Simulation summary

Crystal & Space group & Functional & Remark & Energy of formation [eV/atom] \\
\hline
Ag2TcI6 & R-3 & r2SCAN & doubtful: it includes the strain energy of another functional's geometry & -0.3 \\